With ωB97M-V//ωB97X-D3(BJ), we obtain for the polar dissociation of an isolated GeH₃(SH) molecule to GeH₂(SH)⁺ and H⁻ by electron impact (remark: not checked against measurements) a thermochemical reaction threshold ΔE(0 K) of 9.97 eV.
Calculations on dissociative ionization of gaseous MoSCl₂ into MoCl₂ + S⁺ + 2 e⁻ by electron impact with r²SCAN-D4//ωB97X-D3(BJ) (remark: not checked against measurements) yield a thermochemical reaction threshold ΔE(0 K) of 15.16 eV.
Calculations on the gas-phase ion-pair formation e⁻ + TiF2(OH)2 → TiF2(OH)⁺ + OH⁻ + e⁻ with PBE0-D3(BJ)//ωB97X-D3(BJ) (remark: not checked against measurements) yield a thermochemical reaction threshold ΔE(0 K) of 11.45 eV.
Calculations on the gas-phase dissociative ionization e⁻ + InCl2(NMe3) → InCl2⁺ + NMe3 + 2 e⁻ with PBE0-D3(BJ)//ωB97X-D3(BJ) (remark: not checked against measurements) yield a thermochemical reaction threshold ΔE(0 K) of 9.24 eV.
Calculations on the dissociative (e,2e) ionization of gas-phase Ga(CF₃)₂ to CF₃⁺ and neutral Ga(CF₃) with PBE0-D3(BJ)//ωB97X-D3(BJ) (remark: not checked against measurements) yield a thermochemical reaction threshold ΔE(0 K) of 10.20 eV.
Calculations on the gas-phase dissociative ionization e⁻ + AlMe(NH3) → Al(NH3)⁺ + CH3 + 2 e⁻ with PBE0-D3(BJ)//ωB97X-D3(BJ) (remark: not checked against measurements) yield a thermochemical reaction threshold ΔE(0 K) of 7.89 eV.
Calculations on the gas-phase ion-pair formation e⁻ + SnMe3(CH2tBu) → SnMe3⁻ + CH2tBu⁺ (rearranged) + e⁻ with PBE0-D3(BJ)//ωB97X-D3(BJ) (remark: not checked against measurements) yield a thermochemical reaction threshold ΔE(0 K) of 7.71 eV.
With PBE0-D3(BJ)//ωB97X-D3(BJ), we obtain for the gas-phase dissociative electron attachment e⁻ + IrF2(NH2) → IrF(NH2)⁻ + F (remark: not checked against measurements) a thermochemical reaction threshold ΔE(0 K) of 1.94 eV.
Calculations on the gas-phase DI channel e⁻ + NbCl₄ → 2e⁻ + NbCl₃⁺ + Cl with B2GP-PLYP-D3(BJ)//ωB97X-D3(BJ) (remark: not checked against measurements) yield a thermochemical reaction threshold ΔE(0 K) of 12.09 eV.
Calculations on the gas-phase dissociative electron attachment e⁻ + SiH2(tBu) → SiH2 + tBu⁻ with CCSD(T)//ωB97X-D3(BJ) (remark: not checked against measurements) yield a thermochemical reaction threshold ΔE(0 K) of 2.38 eV.
With PBE0-D3(BJ)//ωB97X-D3(BJ), we obtain for dissociative electron attachment to gas-phase SnCl yielding Cl⁻ and Sn (remark: not checked against measurements; an atom's spin-orbit lowering may be too small) a thermochemical reaction threshold ΔE(0 K) of 0.37 eV.
With ωB97M-V//ωB97X-D3(BJ), we obtain for the gas-phase ion-pair formation e⁻ + V(O)Me2 → VMe2⁺ (rearranged) + O⁻ + e⁻ (remark: not checked against measurements; unsure, as CCSD(T) disagrees) a thermochemical reaction threshold ΔE(0 K) of 11.21 eV.
Calculations on the gas-phase dissociative ionization e⁻ + InH2(SiMe3) → InH(SiMe3) + H⁺ + 2 e⁻ with r²SCAN-D4//ωB97X-D3(BJ) (remark: not checked against measurements) yield a thermochemical reaction threshold ΔE(0 K) of 16.45 eV.
With r²SCAN-D4//ωB97X-D3(BJ), we obtain for the gas-phase dissociative ionization e⁻ + Rh(CO)(PMe3) → Rh(PMe3)⁺ + CO + 2 e⁻ (remark: not checked against measurements) a thermochemical reaction threshold ΔE(0 K) of 8.13 eV.
Calculations on the gas-phase dissociative electron attachment e⁻ + La(SH) → La⁻ + SH with B2GP-PLYP-D3(BJ)//ωB97X-D3(BJ) (remark: not checked against measurements; an atom's spin-orbit lowering may be too small) yield a thermochemical reaction threshold ΔE(0 K) of 3.62 eV.
Calculations on the gas-phase dissociative electron attachment e⁻ + tBuF → CH3CFCH3⁻ + CH3 (parent molecule: tert-butyl fluoride) with PBE0-D3(BJ)//ωB97X-D3(BJ) (remark: not checked against measurements) yield a thermochemical reaction threshold ΔE(0 K) of 3.68 eV.